DFT results

Task: estimate the r²SCAN result for a vacancy–Y defect pair (V_O–Y_Hf) in ferroelectric orthorhombic HfO₂.
Answer: association energy (isolated defects minus complex) for Y_Hf⁰ + V_O²⁺ → (Y_Hf–V_O)²⁺ 0.42 eV, association energy (isolated defects minus complex) for Y_Hf¹⁻ + V_O²⁺ → (Y_Hf–V_O)¹⁺ 0.71 eV, association energy (isolated defects minus complex) for Y_Hf¹⁻ + V_O¹⁺ → (Y_Hf–V_O)⁰ 0.60 eV, association energy (isolated defects minus complex) for Y_Hf¹⁻ + V_O⁰ → (Y_Hf–V_O)¹⁻ 0.06 eV and association energy (isolated defects minus complex) for Y_Hf¹⁻ + V_O²⁻ → (Y_Hf–V_O)³⁻ -0.06 eV

Task: estimate the HSE result for Mo on In's site next to interstitial F in bixbyite In2O3 [Ia-3] (remark: Mo_In–F_i(+2) is lower with its parts further apart; F_i can rearrange into a lower defect).
Answer: association energy (isolated defects minus complex) for Fermi level in the middle of the gap 1.18 eV

Q: What does PBE0 give for a N–C defect pair (N_O–C_Al) in sapphire (Al₂O₃)?
A: The association energy (isolated defects minus complex) for C_Al¹⁺ + N_O¹⁻ → (C_Al–N_O)⁰ is 2.96 eV and the association energy (isolated defects minus complex) for C_Al¹⁻ + N_O¹⁻ → (C_Al–N_O)²⁻ is 1.94 eV.

Task: estimate the r²SCAN result for a Hf–Al defect pair (Hf_Ga–Al_Ga) in monoclinic Ga₂O₃.
Answer: association energy (isolated defects minus complex) for Al_Ga⁰ + Hf_Ga¹⁺ → (Al_Ga–Hf_Ga)¹⁺ 0.03 eV